Simulation summary

silver ruthenium oxide (AgRuO4) (I41/a), u: 1.3, j: 0.2, bands: r2scan, kelvin: 600; r2SCAN+DMFT on the frontier bands at 600 K with U = 1.3 eV and J = 0.2 eV, paramagnetic; PM-phase bandgap E_g with the frontier bands treated in DMFT 0.0 eV; effective mass enhancement m*/m_b (DFT+DMFT, frontier-band model) 1.5; linear specific heat coefficient γ per mole of formula units from dynamical mean-field theory applied to the frontier bands 9.3 mJ/(mol K²); long-lived local moment along one axis from paramagnetic DMFT on the frontier bands 0.5 Bohr magnetons
CuNbO3F (P-1), bands: r2scan, kelvin: 600; r2SCAN+DMFT on the frontier bands at 600 K, paramagnetic; PM-phase bandgap E_g with the frontier bands treated in DMFT 3.6 eV; long-lived local moment along one axis from paramagnetic DMFT on the frontier bands 1 Bohr magnetons